DFT results

HSE06-D3(BJ)//r2SCAN+rVV10 gives the reaction O-AlEt2* + H2O → O-AlEt(OH)* + C2H6 (co-reactant's ligand exchange; following O-H* + AlEt3 → O-AlEt2* + C2H6; the grafted Al is bonded to two O of the surface) on hydroxylated m-ZrO<sub>2</sub>(-111) slab carrying 4.5 bridging OH groups per square nanometre (lateral cell size 1.33 nm²) (remark: not checked against measurements) a pre-reaction adsorption energy (negative = energetically favorable) of -1.31 eV and a reaction energy ΔE at the best site sampled, with reactants and products at infinite separation of -2.19 eV.
r2SCAN on HSE06 geometries gives a pair made of a substitutional Hf impurity at the Al site and a substitutional Hf impurity at the Al site (Hf<sub>Al</sub>–Hf<sub>Al</sub>) in wurtzite aluminum nitride (charge -1, spin 1/2, about Cs symmetry, nucleus: Al with 4 N at 1.86 to 1.90 Å, 3.14 Å from the atom with the most spin, mean of 2 alike) a quadrupole coupling constant C<sub>Q</sub>(²⁷Al) of 1.15 MHz and a spin density integrated over the atom's Voronoi cell of 0.003 electrons.
r2SCAN+rVV10 gives the band of the C-C stretch of CH bonded to two C (mixed with the bend of CH bonded to two C; the 2nd highest in wavenumber of 3 such; one mode per cell) at the reacting site after the step Si-H* + CoCp2 → Si-C5H5* + CoH(C5H5) on Si(100)-(2×1):H with one H bonded to each Si of every dimer (A<sub>cell</sub> = 1.2 nm²) (remark: not checked against measurements; the product may have lower forms) a per-cell infrared absorption intensity for light polarized normal to the surface of 1.0 km/mol.
r²SCAN gives Zn at the Cu(111)/N-terminated wurtzite AlN(000-1) coincidence interface (one solute atom per 0.72 nm², with AlN strained -2.2% and -2.2% to fit a 13:9 surface-cell match at 13.9° rotation) (remark: this method missed its lab check; an idealized interface, with no sites tried inside the AlN; the cell's two interfaces act on each other across the thin layer; the conductor would break within itself first; the fracture surfaces are metastable) an effect of solute on work of separation, per solute atom, Rice-Wang (positive = cohesion-enhancing, negative = embrittling), Cu-side fracture surface carrying the solute of 0.19 eV and a ΔW<sub>sep</sub> per unit area, solute staying with the Cu slab on separation of 0.04 J m-2.
RPBE//r2SCAN+rVV10 gives the reaction O-H* + SiI4 → O-SiI3* + HI (first ligand exchange) on hydroxylated m-HfO<sub>2</sub>(-111) (2.3 terminal OH nm⁻², 2.3 bridging OH nm⁻²) (lateral cell size 1.31 nm²) (remark: r2SCAN+rVV10 missed its lab check on barriers; a higher saddle may lie on the way; the reference surface relaxed to a lower form; the saddle may be that of another motion; the surface rearranged as it relaxed) an E<sub>act</sub>, referenced to an intermediate of 0.40 eV, a ΔE<sub>TS</sub> (vs. separated reactants) of 0.57 eV, a reverse barrier from an intermediate of 0.89 eV and an overall energy barrier including desorption (largest rise from any state to a subsequent one) of 0.57 eV.
r2SCAN on r2SCAN+rVV10 geometries predicts that a C atom (in C5H5Zr; bonded to H, 2 C and Zr; one of 5 alike) of the adsorbed product of the step O-H* + (O)2Zr(C5H5)(NMe2)* → (O)3Zr(C5H5)* + HNMe2 (earlier: ZrCp(NMe2)3 binds at O-H and loses NMe2 as HNMe2, then the grafted group loses NMe2 as HNMe2 to another O-H) on amorphous SiO<sub>2</sub> surface at a coverage of 4.1 OH per nm² (at a coverage of 0.69/nm²) (remark: one small patch, and a learned potential made the glass; the surface is metastable, as it has a lower form; the product may have lower forms) has a Bader charge on C in the ground state of -0.18 e, a Bader charge of C with the core hole (hole charge included) of -1.28 e, a Bader electron gain ΔN of the adsorbate in response to core ionization (overestimates the transferred charge) of 0.20 and a range of initial-state C 1s core-level shifts among like atoms (max − min) of 0.11 eV.
HSE predicts that an O vacancy with added 2 H near the interface of SiO2 on the polar faces of 4H-SiC (in a-SiO<sub>2</sub> 2.6 Å from interface 1, the Si-face 4H-SiC(0001)/a-SiO<sub>2</sub> interface) (remark: one site in one model; not checked against measurements) has a binding energy (positive if bound) relative to 2 separate atoms of interstitial H 4.1 Å into the amorphous SiO2 (Fermi level at mid-gap of 4H-SiC) of 2.54 eV and a binding energy (positive if bound) relative to 2 separate atoms of interstitial H 4.1 Å into the amorphous SiO2 (Fermi level at the CBM of 4H-SiC) of 2.66 eV.
one-shot HSE06 on r2SCAN+rVV10 orbitals and geometries predicts that a free-standing (110) film of 6 cation layers cut from rutile (P42/mnm) TiO2 (2×1 cell, bare, doped with 1 Y for Ti and 1 interstitial H per 38 Å² cell, dopants in the outermost cation layer) (remark: not checked against measurements; the k-mesh can miss a band edge) has an ionization potential (IP) at the face nearest the dopants of 7.07 eV and an ionization potential on the side away from the dopants of 8.31 eV.
r2SCAN ΔSCF gives a pair made of a substitutional Zr impurity at the La site and interstitial H (Zr<sub>La</sub>–H<sub>i</sub>) in hexagonal lanthanum oxide (charge 0, on the O site with 4 La at 2.37 to 2.45 Å, atom: Zr with 6 O at 2.10 to 2.20 Å, part of the defect) (remark: such values missed their lab check, which had only other elements) a Zr 3d BE shift referenced to the zirconium-on-lanthanum defect with charge +1 of -0.17 eV, an initial-state contribution to the Zr 3d core-level shift relative to substitutional Zr on the La site in charge state +1 of -0.25 eV and a core-hole screening contribution to the Zr 3d binding-energy shift with respect to substitutional Zr_La with charge +1 of 0.08 eV.
DD-RSH-CAM gives a substitutional Mo impurity at the Ba site (Mo<sub>Ba</sub>) in rhombohedral barium titanate (remark: less sure for a partly filled d or f shell) a charge-state transition level (3+/4+) referenced to the VBM of 2.33 eV and a charge-state transition level (3+/4+) under the CBM of 2.86 eV.
HSE06 on r2SCAN geometries gives C_N-doped cubic BN (F-43m) at 1.56% N-site occupancy (1.3×10^21 cm^-3) (ordered doping, neutral 3m-symmetry centers, lattice parameters constrained to undoped r2SCAN values, excluding spin-orbit coupling) (remark: not checked against measurements; another form is close in energy, and other methods may prefer it) a calculated mean energy of the minority-spin in-gap impurity band above the valence band maximum of 1.27 eV, a calculated lower edge of the minority-spin impurity band in the gap relative to the VBM of 0.98 eV, a calculated height of the minority-spin in-gap dopant band top above the VB edge of 1.50 eV, an occupancy of the minority-spin in-gap impurity band of 0.0 %, an in-gap IB weight on C (minority spin, ↓) of 28 % and a total projected weight on C's neighbors of the in-gap impurity states in the minority spin channel of 22 %.
rev-vdW-DF2 gives Ir(CH<sub>2</sub>CHCH<sub>2</sub>)<sub>2</sub>* → Ir(CH<sub>2</sub>CHCH<sub>2</sub>)(CH<sub>2</sub>CHCH)* + H* on Ir(100) a C-H bond length in the transition state (breaking bond) of 1.52 Å, a modulus of the imaginary harmonic frequency of the transition structure on a rigid slab of 757 cm⁻¹, a q<sub>ads</sub>(TS), net Bader charge of -0.15 e and a zero-point vibrational energy correction to the forward reaction barrier of -0.12 eV.